Simulation summary

formula; symmetry; theory; theoretical E_gap [eV]
cyanogen chloride; Pmmn; rev-vdW-DF2; 5.61
lead cyanamide; C2/m; DFT (r2SCAN); 1.67